NaLiBe₂As₂ (space group #164), using the NaLiBe₂P₂ cell parameters; HSE12s; theoretical band gap: 1.83 eV
Rb₂AuBr (space group #166); GAM; theoretical band gap: 2.30 eV